Compound	Space group	Case	Theory	Result
MoGeSi	I4mm	+1.2% biaxial strain in the (110) plane	r²SCAN+rVV10	density of states within about 0.2 eV of the Fermi energy 0.097 states/eV per atom
CaAg	Cmcm, No. 63	-	revTPSS	density of states within about 0.2 eV of the Fermi energy 0.591 states/eV per atom
PtNi3Ge4	Pm, No. 6	-	PW91	density of states within about 0.2 eV of the Fermi energy 0.358 states/eV per atom
AuGaNI	R3m, No. 160	-	rSCAN	density of states within about 0.2 eV of the Fermi energy 0.294 states/eV per atom
Ba2FeTaO6	P4/mmm, No. 123	at a pressure of 12 GPa	DFT-r2SCAN	density of states within about 0.2 eV of the Fermi energy 0.144 states/eV per atom; spin polarisation near the Fermi level -42.86 %; largest on-site spin moment 3.941 μ_B
Bi2Pd	I4/mmm, No. 139	-	DFT-PBEsol	density of states within about 0.2 eV of the Fermi energy 0.439 states/eV per atom
Ni2InSb	Fm-3m, No. 225	at a pressure of 4 GPa	DFT-PBE	density of states within about 0.2 eV of the Fermi energy 0.498 states/eV per atom; mean carrier speed at the Fermi energy 4.685 10⁵ m/s
CdI2-type TiTe2	-	uniaxial [1-100] strain of +1.2%	PBE+D3(BJ)	density of states within about 0.2 eV of the Fermi energy 0.474 states/eV per atom; mean carrier speed at the Fermi energy 4.473 10⁵ m/s; strain energy 0.828 meV atom⁻¹; axial stress under uniaxial loading (tensile positive) 0.903 GPa